| formula | symmetry | system | experimental value | method | result |
|---|---|---|---|---|---|
| Pd-Sn compound Pd5Sn | C2/m, monoclinic | - | - | AM05 | atomic volume 15.2 Å3/atom |
| chalcopyrite AgInTe2 | - | (100) in-plane biaxial strain of -2.4% | unstrained AgInTe2 (I-42d): smallest direct gap = 1.12 eV (300 K, absorption) | M11 | calculated minimum direct band gap 5.065 eV |